[PBE] chalcopyrite AgInTe₂(110) surface, 7.0 Å thick film: surface energy σ = 0.22 J/m2
[EAM (force field)] TaMo₂(100) surface (Fmmm), 9.5 Å thick film: surface energy σ = 2.47 J/m2